Computed values

r²SCAN+rVV10 run on Tl2Rb2Te2Se in C2/m finished: real permittivity ε′ at 633 nm = 3.6, ε″(633 nm) = 3.5
r²SCAN+U run on ytterbium manganese oxide Yb5Mn2O12 in C2/m finished: computed energy band gap = 0.00 eV
r²SCAN+rVV10 run on C20H10F8O4 in P-1 finished: effective mass of electrons = 4.40 m₀
r2SCAN run on Ta-Rh compound TaRh8 in I4/mmm finished: unscreened Drude ħω_p = 5.13 eV, lowest unscreened intraband plasma energy over electric-field directions = 4.92 eV, lowest plasmon frequency = 9.87 eV, Q_LSP (−ε′/ε″) at 633 nm = 0.71, total solar absorptance of an opaque surface = 25 %, fraction of daylight transmitted by a 10-nm-thick film = 15 %
r²SCAN+U run on NpCs3O2Cl4 in C2/c finished: average Bader volume per Cs atom = 38.8 Å3, average Bader volume per Np atom = 17.5 Å3, average Bader volume per O atom = 18.1 Å3, average Bader volume per Cl atom = 36.6 Å3
r2SCAN run on La-Rh-Sn compound LaRhSn in P-62m finished: absorptive part of the interband relative permittivity at 3 eV = 14, absorptive part of the interband relative permittivity at 5 eV = 9.1
r2SCAN run on lanthanum zinc nitride La3ZnN3 in P4/mmm finished: heat of formation = -1.23 eV atom⁻¹
r2SCAN run on actinium aluminum hydride AcAlH6 in R-3m finished: mean net atomic charge of Ac from Bader analysis = 2.08 e, mean net atomic charge of Al from Bader analysis = 2.36 e, mean net atomic charge of H from Bader analysis = -0.74 e